crystal	system	method	remark	result
the aqueous equilibrium [V(H2O)6]³⁺ + C2H4O7P2⁴⁻ ⇌ [V(C2H5O7P2)(OH)(H2O)3]⁻ + 2 H2O	ligand, in any protonation state: 1-hydroxyethane-1,1-diphosphonate	LC-ωPBE-D3(BJ)/SMD//B3LYP-D4 with no outer waters	the same calculation in ωB97M-V/SMD missed its lab check; the method's mean absolute error on like measurements is 10.4 log units	log10 of the binding constant at 25 °C 52.8
aqueous complex-formation reaction Cu(C5H7O2)(H2O)4⁺ + C5H7O2⁻ = Cu(C5H7O2)2(H2O)⁰ + 3 H2O	ligand, in any protonation state: acetylacetonate	r2SCAN-D4/SMD//B3LYP-D4 with 12 explicit outer waters	the same calculation in ωB97M-V/SMD missed its lab check; the method's mean absolute error on like measurements is 2.9 log units	log10 of the binding constant at 25 °C 10.7
aqueous complexation reaction [Ir(H2O)6]3+ + C2H3N3 = [Ir(C2H3N3)(H2O)5]3+ + H2O	ligand, in any protonation state: 1,2,4-triazole	ωB97M-V/SMD//B3LYP-D4 with no outer waters	this method missed its lab check; the method's mean absolute error on like measurements is 9.3 log units	log10 of the binding constant at 25 °C 11.1; standard Gibbs energy of reaction at 25 °C -63.4 kJ/mol
aqueous complexation reaction [Y(H2O)8]³⁺ + Br⁻ = [YBr(H2O)7]²⁺ + H2O	-	PBE0-D3(BJ)/SMD//B3LYP-D4 with no outer waters	the same calculation in ωB97M-V/SMD missed its lab check; the method's mean absolute error on like measurements is 10.0 log units	log10 of the binding constant at 25 °C 2.9
the aqueous equilibrium [Au(C2H7NO)(H2O)3]³⁺ + C2H7NO ⇌ [Au(C2H7NO)2(H2O)]³⁺ + 2 H2O	ligand, in any protonation state: ethanolamine	r2SCAN-D4/SMD//B3LYP-D4 with 12 explicit outer waters	the same calculation in ωB97M-V/SMD missed its lab check; the method's mean absolute error on like measurements is 2.9 log units	log10 of the binding constant at 25 °C 9.9
the aqueous equilibrium [Mn(H2O)6]³⁺ + C2H6O7P2²⁻ ⇌ [Mn(C2H6O7P2)(H2O)4]⁺ + 2 H2O	ligand, in any protonation state: 1-hydroxyethane-1,1-diphosphonate	ωB97M-V/C-PCM//B3LYP-D4 with no outer waters	the same calculation in ωB97M-V/SMD missed its lab check	log10 of the binding constant at 25 °C 45.0
aqueous-phase process [Hg(H2O)6]²⁺ + C10H12N2O8⁴⁻ → [Hg(C10H12N2O8)(H2O)]²⁻ + 5 H2O	ligand, in any protonation state: ethylenediaminetetraacetate	PBE0-D3(BJ)/SMD//B3LYP-D4 with 12 explicit outer waters	the same calculation in ωB97M-V/SMD missed its lab check; the method's mean absolute error on like measurements is 3.3 log units	log10 of the binding constant at 25 °C 36.3
ligand substitution [Zn(H2O)6]²⁺ + C10H8N2 ⇄ [Zn(C10H8N2)(H2O)4]²⁺ + 2 H2O in aqueous medium	ligand, in any protonation state: 2,2′-bipyridine	PBE0-D3(BJ)/SMD//B3LYP-D4 with no outer waters	the same calculation in ωB97M-V/SMD missed its lab check; the method's mean absolute error on like measurements is 10.0 log units	log10 of the binding constant at 25 °C 11.0
the aqueous equilibrium [Pb(H2PO4)(H2O)4]⁺ + H2PO4⁻ ⇌ [Pb(H2PO4)2(H2O)3] + H2O	ligand, in any protonation state: phosphate	DLPNO-CCSD(T)/CBS//B3LYP-D4 plus ωB97M-V/SMD solvation with no outer waters	the same calculation in ωB97M-V/SMD missed its lab check; the method's mean absolute error on like measurements is 9.5 log units	log10 of the binding constant at 25 °C 6.9
[Mn(H2O)6]²⁺ + Br⁻ = [MnBr(H2O)5]⁺ + H2O in aqueous solution	-	PBE0-D3(BJ)/SMD//B3LYP-D4 with no outer waters	the same calculation in ωB97M-V/SMD missed its lab check; the method's mean absolute error on like measurements is 10.0 log units	log10 of the binding constant at 25 °C 7.0
addition of C2H3N3 to [Sn(C2H3N3)(H2O)3]²⁺ to form [Sn(C2H3N3)2(H2O)3]²⁺ in aqueous solution	ligand, in any protonation state: 1,2,4-triazole	ωB97M-V/SMD//B3LYP-D4 with 12 explicit outer waters plus a DLPNO-CCSD(T) correction found without them	the same calculation in ωB97M-V/SMD missed its lab check; the method's mean absolute error on like measurements is 2.3 log units	log10 of the binding constant at 25 °C -1.4
binding of C2H6O7P2²⁻ to [V(H2O)6]³⁺ in water to give [V(C2H6O7P2)(H2O)4]⁺ and 2 H2O	ligand, in any protonation state: 1-hydroxyethane-1,1-diphosphonate	PBE0-D3(BJ)/SMD//B3LYP-D4 with 12 explicit outer waters	the same calculation in ωB97M-V/SMD missed its lab check; the method's mean absolute error on like measurements is 3.3 log units	log10 of the binding constant at 25 °C 10.6
the aqueous equilibrium [In(H2O)6]³⁺ + CN⁻ ⇌ [In(CN)(H2O)5]²⁺ + H2O	ligand, in any protonation state: cyanide	ωB97M-V/C-PCM//B3LYP-D4 with no outer waters	the same calculation in ωB97M-V/SMD missed its lab check	log10 of the binding constant at 25 °C 18.5
aqueous ligand substitution [Cr(C2H8NO)(OH)(H2O)4]³⁺ + C2H7NO → [Cr(C2H7NO)(C2H8NO)(OH)(H2O)2]³⁺ + 2 H2O	ligand, in any protonation state: ethanolamine	r2SCAN-D4/SMD//B3LYP-D4 with 12 explicit outer waters	the same calculation in ωB97M-V/SMD missed its lab check; the method's mean absolute error on like measurements is 2.9 log units	log10 of the binding constant at 25 °C 6.2
the aqueous equilibrium [Co(H2PO4)2(H2O)4] + H2PO4⁻ ⇌ [Co(H2PO4)3(H2O)3]⁻ + H2O	ligand, in any protonation state: phosphate	LC-ωPBE-D3(BJ)/SMD//B3LYP-D4 with no outer waters	the same calculation in ωB97M-V/SMD missed its lab check; the method's mean absolute error on like measurements is 10.4 log units	log10 of the binding constant at 25 °C 4.6
the aqueous equilibrium [La(H2O)9]³⁺ + C2H4O7P2⁴⁻ ⇌ [La(C2H4O7P2)(H2O)5]⁻ + 4 H2O	ligand, in any protonation state: 1-hydroxyethane-1,1-diphosphonate	PBE0-D3(BJ)/SMD//B3LYP-D4 with 12 explicit outer waters	the same calculation in ωB97M-V/SMD missed its lab check; the method's mean absolute error on like measurements is 3.3 log units	log10 of the binding constant at 25 °C 19.2
aqueous-phase ligand substitution [CuI(H2O)3] + I⁻ → [CuI2(H2O)]⁻ + 2 H2O	-	LC-ωPBE-D3(BJ)/SMD//B3LYP-D4 with no outer waters	the same calculation in ωB97M-V/SMD missed its lab check; the method's mean absolute error on like measurements is 10.4 log units	log10 of the binding constant at 25 °C 9.5
the aqueous equilibrium [Fe(C2H3N3)(H2O)5]²⁺ + C2H3N3 ⇌ [Fe(C2H3N3)2(H2O)4]²⁺ + H2O	ligand, in any protonation state: 1,2,4-triazole	PBE0-D3(BJ)/SMD//B3LYP-D4 with 12 explicit outer waters	the same calculation in ωB97M-V/SMD missed its lab check; the method's mean absolute error on like measurements is 3.3 log units	log10 of the binding constant at 25 °C -0.5
aqueous equilibrium [Hg(C2H5NO2)(OH)]⁺ + C2H4NO2⁻ + H2O ⇌ [Hg(C2H4NO2)2(H2O)2]	ligand, in any protonation state: glycinate	ωB97M-V/C-PCM//B3LYP-D4 with no outer waters	the same calculation in ωB97M-V/SMD missed its lab check	log10 of the binding constant at 25 °C 16.4
the aqueous equilibrium [Ce(H2O)8]³⁺ + C2H3O3⁻ ⇌ [Ce(C2H3O3)(H2O)7]²⁺ + H2O	ligand, in any protonation state: glycolate	ωB97M-V/SMD//B3LYP-D4 with 12 explicit outer waters	this method missed its lab check; the method's mean absolute error on like measurements is 2.5 log units	log10 of the binding constant at 25 °C 2.7; standard Gibbs energy of reaction at 25 °C -15.2 kJ/mol
binding of C5H7NO4²⁻ to [Ce(H2O)8]³⁺ in water to give [Ce(C5H7NO4)(H2O)5]⁺ and 3 H2O	ligand, in any protonation state: L-glutamate	PBE0-D3(BJ)/SMD//B3LYP-D4 with 12 explicit outer waters	the same calculation in ωB97M-V/SMD missed its lab check; the method's mean absolute error on like measurements is 3.3 log units	log10 of the binding constant at 25 °C 10.7
the aqueous equilibrium [Al(H2O)6]³⁺ + C8H4O4²⁻ ⇌ [Al(C8H4O4)(H2O)4]⁺ + 2 H2O	ligand, in any protonation state: phthalate	DLPNO-CCSD(T)/CBS//B3LYP-D4 plus ωB97M-V/SMD solvation with no outer waters	the same calculation in ωB97M-V/SMD missed its lab check; the method's mean absolute error on like measurements is 9.5 log units	log10 of the binding constant at 25 °C 22.1
equilibrium between [Co(SO4)(H2O)5]⁺ + SO4²⁻ and [Co(SO4)2(H2O)4]⁻ + H2O in water	ligand, in any protonation state: sulfate	ωB97M-V/SMD//B3LYP-D4 with 12 explicit outer waters	this method missed its lab check; the method's mean absolute error on like measurements is 2.5 log units	log10 of the binding constant at 25 °C 3.9; standard Gibbs energy of reaction at 25 °C -22.4 kJ/mol
aqueous complexation reaction [Ti(H2O)6]³⁺ + C2H4NO2⁻ = [Ti(C2H5NO2)(OH)(H2O)4]²⁺ + H2O	ligand, in any protonation state: glycinate	ωB97M-V/C-PCM//B3LYP-D4 with no outer waters	the same calculation in ωB97M-V/SMD missed its lab check	log10 of the binding constant at 25 °C 34.2
aqueous complexation reaction [Fe(H2O)6]3+ + C7H6N2 = [Fe(C7H6N2)(H2O)5]3+ + H2O	ligand, in any protonation state: benzimidazole	PBE0-D3(BJ)/SMD//B3LYP-D4 with 12 explicit outer waters	the same calculation in ωB97M-V/SMD missed its lab check; the method's mean absolute error on like measurements is 3.3 log units	log10 of the binding constant at 25 °C 5.5
ligand exchange reaction [Ni(C6H5N3)(H2O)5]²⁺ + C6H5N3 → [Ni(C6H5N3)2(H2O)4]²⁺ + H2O in water	ligand, in any protonation state: benzotriazole	ωB97M-V/C-PCM//B3LYP-D4 with no outer waters	the same calculation in ωB97M-V/SMD missed its lab check	log10 of the binding constant at 25 °C 3.7
ligand exchange reaction [Zn(NH2OH)2(H2O)4]²⁺ + NH2OH → [Zn(NH2OH)3(H2O)3]²⁺ + H2O in water	ligand, in any protonation state: hydroxylamine	ωB97M-V/SMD//B3LYP-D4 with no outer waters	this method missed its lab check; the method's mean absolute error on like measurements is 9.3 log units; a structure keeps a stray imaginary mode	log10 of the binding constant at 25 °C 1.6; standard Gibbs energy of reaction at 25 °C -9.0 kJ/mol
aqueous ligand substitution [Au(C2H8N2)(H2O)2]³⁺ + C2H8N2 → [Au(C2H8N2)2]³⁺ + 2 H2O	ligand, in any protonation state: ethylenediamine	ωB97M-V/SMD//B3LYP-D4 with 12 explicit outer waters	this method missed its lab check; the method's mean absolute error on like measurements is 2.5 log units; a structure keeps a stray imaginary mode	log10 of the binding constant at 25 °C 26.7; standard Gibbs energy of reaction at 25 °C -152.4 kJ/mol
aqueous complexation reaction [Bi(H2O)8]³⁺ + Br⁻ = [BiBr(H2O)7]²⁺ + H2O	-	PBE0-D3(BJ)/SMD//B3LYP-D4 with 12 explicit outer waters	the same calculation in ωB97M-V/SMD missed its lab check; the method's mean absolute error on like measurements is 3.3 log units	log10 of the binding constant at 25 °C 0.4
[InI(H2O)5]²⁺ + I⁻ = [InI2(H2O)4]⁺ + H2O in aqueous solution	-	ωB97M-V/C-PCM//B3LYP-D4 with no outer waters	the same calculation in ωB97M-V/SMD missed its lab check	log10 of the binding constant at 25 °C 9.8
the aqueous equilibrium [Pd(C2H3O2)(H2O)3]⁺ + C2H3O2⁻ ⇌ [Pd(C2H3O2)2(H2O)2] + H2O	ligand, in any protonation state: acetate	ωB97M-V/SMD//B3LYP-D4 with no outer waters	this method missed its lab check; the method's mean absolute error on like measurements is 9.3 log units	log10 of the binding constant at 25 °C 10.4; standard Gibbs energy of reaction at 25 °C -59.2 kJ/mol
aqueous-phase process [Ca(H2O)9]²⁺ + C10H12N2O8⁴⁻ → [Ca(C10H12N2O8)(H2O)2]²⁻ + 7 H2O	ligand, in any protonation state: ethylenediaminetetraacetate	LC-ωPBE-D3(BJ)/SMD//B3LYP-D4 with no outer waters	the same calculation in ωB97M-V/SMD missed its lab check; the method's mean absolute error on like measurements is 10.4 log units	log10 of the binding constant at 25 °C 39.7